{"formula": "non-crystalline SiO2 bearing 4.1 surface OH groups per nm²", "case": "reaction O-H* + O-Zr(NEt2)3* → (O)2Zr(NEt2)2* + HNEt2 (later ligand exchange; following O-H* + Zr(NEt2)4 → O-Zr(NEt2)3* + HNEt2; the grafted Zr is bonded to one O of the surface), periodic cell with a 1.45 nm² cross section", "xc": "HSE06-D3(BJ)//r2SCAN+rVV10", "remark": "r2SCAN+rVV10 missed its lab check on barriers; may be largely strain; one patch of a glass that a learned potential made", "activation barrier [eV]": 0.12, "reverse barrier (from the adsorbed products) [eV]": 0.62, "overall barrier (largest rise from any state to a later one, desorption included) [eV]": 0.42}